Computed values

When GaAlN2 (space group #123) (1:1 superlattice) is calculated with HSE06+BSE, the n_BSE(589 nm) is 2.493.